[DFT (PBEsol)] α-FeSi2, Be_{Si}, site fraction 1/16: ΔE_sub = 0.3 eV
[MS-B86bl] InAl4As3Sb2 (Cm), (010) surface, 8.4 Å film (remark: doubtful: it includes the strain energy of another functional's geometry): surface energy σ = 0.6 J/m²
[MGGAC] TlSe-type KInS2, (101) face, 12.6 Å thick layer: electron affinity χ = 1.9 eV
[r2SCAN meta-GGA] Sc3GeN (P4/mbm, no. 127), (101) face, 7.1 Å thick layer: surface energy σ = 1.6 J/m²
[r2SCAN meta-GGA] RbGeF2Cl (P21/m, no. 11), V_{Rb}^0, 40-atom host supercell: average outward displacement of the defect's nearest neighbors = 0.290 Å
[HSEsol] La2PbI2 (R-3m, no. 166) (remark: doubtful: the run may have ended in a false, metastable or unconverged electronic or spin state): computed energy band gap = 0.5 eV
[r²SCAN+D3(BJ)] TaW3S7Te (P1, no. 1), Br_{S} (site 3 of 7), site fraction 1/14: electronic density of states near the Fermi level (within about 0.4 eV) = 0.188 states/eV per atom
[HSE12+SOC] SrCa2Te3 (Immm), (001) surface, 6.8 Å film: computed min. direct gap = 1.634 eV
[HSE06 hybrid DFT] ScCo2 (P63/mmc, no. 194): electronic density of states near the Fermi level (within about 0.4 eV) = 0.352 states/eV per atom, spin polarization near the Fermi level = 18.73 %, largest local spin magnetic moment μ_spin = 1.896 μB
[r2SCAN meta-GGA] CoNiCuAl2 (P3m1, no. 156), (11-20) face, 5.9 Å thick layer: ⟨dNN⟩ = 2.365 Å, film thickness (nucleus to nucleus) = 3.991 Å, minimum interatomic distance = 2.298 Å
[MACE-MPA-0 (machine-learned potential)] ScHfZr2 (P4/mmm), neutral Zr-on-Hf antisite, 32-atom cell, from the pure elements: defect formation enthalpy ΔHf = -0.1 eV
[r2SCAN meta-GGA] Cd3SSeTe (P63mc), Br substituting for S, 1 in 6: lattice parameter along the a axis = 4.427 Å, c = 21.49 Å, average distance from the dopant site to its 4 nearest neighbors = 2.955 Å, relative variation of the volume per atom = 2.405 %
[DFT (PBEsol)] LaIr2Ge2 (P4/nmm, no. 129): electronic density of states near the Fermi level (within about 0.4 eV) = 0.529 states/eV per atom
[DFT (PBEsol)] B1 LaS, V_{S}^0, supercell size: 32 atoms, chemical potential limit: S-rich: defect formation enthalpy ΔHf = 4.9 eV
[HSE06 hybrid DFT] Sc3ZnGa3Ge2 (P-62m, no. 189), (10-10) face, 5.9 Å thick layer: workfunction = 3.4 eV
[PET-OMat-S (machine-learned potential)] La2CN3Cl (Cmmm, no. 65), C_{i}^0, 28-atom host supercell, chemical potentials taken from the elemental phases: defect formation enthalpy ΔHf = 2.2 eV
[r2SCAN meta-GGA] Y2CoIn8 (Cmmm), Lu substituting for Y, 1 in 6: electronic density of states near the Fermi level (within about 0.4 eV) = 0.388 states/eV per atom
[BLYP] Co3Pt2Al (P4/mmm, no. 123), (101) face, 10.4 Å thick layer: computed energy band gap = 0.0 eV
[r2SCAN meta-GGA] Zn3HgSe4 (Cm, no. 8): formation energy = -0.7 eV atom⁻¹
[DFT (PBEsol)] Ag6Zn6Sn (C2/m, no. 12), V_{Ag}^0 (site 1 of 3), 26-atom host supercell: electronic density of states near the Fermi level (within about 0.4 eV) = 0.290 states/eV per atom
[N12] CaYPt2 (Amm2), (110) surface, 10.0 Å film: computed energy band gap = 0.0 eV
[rMS-RPBEl] MgHgZn2S4 (R3m, no. 160): reciprocal of the direction-averaged inverse hole effective mass = 0.511 m_e
[r2SCAN meta-GGA] SiGe (Fmmm, no. 69), (110) face, d_slab = 12.7 Å, hydrogen termination: ionization potential = 4.5 eV
[DFT (PBEsol)] MgLaPdAg (R3m, no. 160), (11-20) face, 9.3 Å thick layer: surface energy σ = 1.0 J/m²
[HSE06 hybrid DFT] CdCl2-type CoCl2, nanosheet, 2L: largest local spin magnetic moment μ_spin = 2.677 μB
[OFR2] Nb6MoRu (Pm-3, no. 200), Ti_{Nb}, site fraction 1/24: electronic density of states near the Fermi level (within about 0.4 eV) = 1.026 states/eV per atom
[PET-OMat-S (machine-learned potential)] Zr3Fe2Ir (P4/mmm, no. 123): atomic volume = 17 Å3/atom
[DFT (PBEsol)] Ti2RuNi2Al5 (P4/mmm, no. 123), (110) face, 6.2 Å thick layer: surface energy σ = 2.0 J/m²
[r²SCAN+rVV10] In2TeSe (P-3m1, no. 164), nanosheet, 2L: ionization potential = 5.8 eV
[r2SCAN meta-GGA] LaNiSb (P63/mmc, no. 194), (11-20) face, 4.4 Å thick layer: electron affinity χ = 3.6 eV
[HSE06 hybrid DFT] La3RhAl3Sn2 (P-62m), (10-10) surface, 19.3 Å film: workfunction = 3.1 eV
[HSE06 hybrid DFT] InSiTe3, nanosheet: reciprocal of the direction-averaged inverse hole effective mass = 0.333 m_e